{"compound": "amorphous oxide with a metal composition of In:Ga:Zn = 3:1:1", "system": "O atom (bonded to 4 In at 2.14 to 2.20 Å), defect-free, quenched sample 1", "method": "DFT-r2SCAN", "remark": "such values missed their lab check; a learned potential made the glass", "quadrupole coupling C_Q of ¹⁷O [MHz]": -2.41, "field-gradient asymmetry η": 0.32}
{"compound": "monoclinic hafnia", "system": "O vacancy adjacent to a substitutional F impurity at the O site (VO–FO), charge 0, spin 1/2, on the O site with 4 Hf at a mean 2.20 Å and the O site with 3 Hf at a mean 2.08 Å, about C1 symmetry, nucleus: Hf with 6 O at 2.04 to 2.25 Å, 3.29 Å from the atom with the most spin", "method": "DD-PBE0 on HSE06 geometries", "net spin on the atom (in its Voronoi cell) [electrons]": 0.082}
{"compound": "amorphous SiO2 surface with OH at an areal density of 4.1 nm⁻²", "system": "C atom (in a molecule with no bond to the surface; bonded to 2 H and 2 C; one of 2 alike) of intact adsorbed 3-hexyne, coverage 0.69 per nm²", "method": "PBEsol ΔSCF on r2SCAN+rVV10 geometries", "remark": "not checked against measurements; one small patch, and a learned potential made the glass; the surface is metastable, as it has a lower form", "core-level C 1s binding-energy shift (relative to C bonded to 2 H and 2 C in gaseous hexyne) [eV]": -0.20}
{"compound": "reaction [Ru(H2O)6]³⁺ + CN⁻ ⇌ [Ru(CN)(H2O)5]²⁺ + H2O in aqueous solution", "system": "ligand, in any protonation state: cyanide", "method": "LC-ωPBE-D3(BJ)/SMD//B3LYP-D4 with no outer waters", "remark": "the same calculation in ωB97M-V/SMD missed its lab check; the method's mean absolute error on like measurements is 8.8 log units", "log10 of the binding constant at 25 °C": 29.1}
{"compound": "TiN (100), bare", "system": "reaction [C2H5O]* + Hf(NMe2)4 → NMe2* + [C2H5O]Hf(NMe2)3 (Hf(NMe2)4 = tetrakis(dimethylamido)hafnium) at a full inhibitor layer of ethanol (bound by EtOH → C2H5O* + ½ H2; 6.7 per nm²), less one molecule per cell,, 1.78 nm² cell", "method": "optB88-vdW//r2SCAN+rVV10", "remark": "not checked against measurements", "transition-state energy (relative to the separated reactants) [eV]": 1.81, "activation barrier (from the adsorbed state) [eV]": 2.71}
{"compound": "cubic scandia", "space_group": "Ia-3, #206", "system": "substitutional Cr impurity at the Sc site (CrSc), on the 8a site with 6 O neighbours at a mean 2.12 Å, with the pure elements as reservoirs", "method": "DFT-HSE06", "remark": "a hybrid suits this metal reservoir poorly; not checked against measurements", "formation energy with Fermi level in mid gap [eV]": 3.63, "most stable charge with Fermi level in mid gap [e]": 0.00, "formation energy with Fermi level at valence band top (charge +2) [eV]": 1.83, "formation energy with Fermi level at valence band top (charge +1) [eV]": 2.24, "formation energy with Fermi level at valence band top (charge 0) [eV]": 3.63, "formation energy with Fermi level at valence band top (charge -1) [eV]": 8.36}
{"compound": "gas-phase dissociative electron attachment e⁻ + Ta(iPr)F4 → Ta(iPr)F3⁻ (rearranged) + F", "method": "r2SCAN-D4//ωB97X-D3(BJ)", "remark": "not checked against measurements", "thermochemical threshold energy at 0 K [eV]": 5.20}
{"compound": "amorphous In-Ga oxide (In:Ga = 1:1)", "system": "O atom (neighbours Ga at 1.90 Å (which has 4 O), Ga at 1.92 Å (5 O), In at 2.07 Å (5 O)), defect-free, quenched sample 1, 1 eV broadening, energy scale calibrated to ZnO's measured peak", "method": "LAK with a full core hole on r2SCAN geometries", "remark": "such values missed their lab check; a learned potential made the glass", "onset of the O K-edge absorption (where the cross-section reaches 0.25 Mb) [eV]": 531.60, "centroid of the O K-edge absorption (over 528 to 548 eV) [eV]": 538.76, "peak energy of the O K-edge absorption (1st of 3 peaks) [eV]": 534.2, "peak energy of the O K-edge absorption (2nd of 3 peaks) [eV]": 538.4, "peak energy of the O K-edge absorption (3rd of 3 peaks) [eV]": 544.8}
{"compound": "4H-silicon carbide", "space_group": "P63mc, #186", "system": "H at an interstitial site adjacent to a substitutional Cl impurity at the C site (H_i–Cl_C), 4H polytype, charge +1, spin 1/2, on the quasi-cubic site of C, about C1 symmetry, nucleus: Cl with 4 Si at 2.21 to 2.51 Å, part of the defect, 2.51 Å from the atom with the most spin", "method": "PBEsol on HSE06 geometries", "net spin on the atom (in its Voronoi cell) [electrons]": 0.024}
{"compound": "(0001)-oriented β-Si3N4 with surface concentrations of 6.0 × 10¹⁴ NH2/cm² and 6.0 × 10¹⁴ NH/cm²", "system": "Hf atom (in C6H18HfN3; bonded to 3 N, and to 2 N of the surface) of the adsorbed product of the step N-H* + HfCp(NMe2)3 → N-Hf(NMe2)3* + CpH, coverage 0.67 per nm²", "method": "r2SCAN+rVV10", "remark": "the product may have lower forms", "shortest bond length Hf-N [Å]": 2.06, "longest bond length Hf-N [Å]": 2.12, "shortest bond length Hf-N (to the surface) [Å]": 2.12, "longest bond length Hf-N (to the surface) [Å]": 2.62, "height above the adsorbate-free surface's top heavy atom [Å]": 1.6}
{"compound": "the gas-phase reaction Zn(acac)2(NH2Me) → Zn(acac)2 + MeNH2", "system": "acac: acetylacetonato", "method": "a collision-limit estimate on CCSD(T)//PBE0-D3(BJ)", "remark": "not checked against measurements", "log10 of an upper bound on the high-pressure rate constant in s⁻¹ (200 °C)": 11.4, "log10 of an upper bound on the high-pressure rate constant in s⁻¹ (300 °C)": 12.5}
{"compound": "amorphous oxide with a metal composition of In:Ga:Zn = 1:4:1", "system": "O atom (bonded to 2 Ga and 1 Zn; 3.51 Å from the defect) at interstitial H (charge -1; as a hydroxyl; nearest metals Ga at 2.4 Å, Zn at 2.6 Å, In at 2.8 Å, In at 2.9 Å and Ga at 3.2 Å)", "method": "DFT-r2SCAN", "remark": "such values missed their lab check; a learned potential made the glass; metals trap two of the electrons, and in HSE06 such forms are almost never as stable as charge +1", "quadrupole coupling C_Q of ¹⁷O [MHz]": 5.96, "field-gradient asymmetry η": 0.22}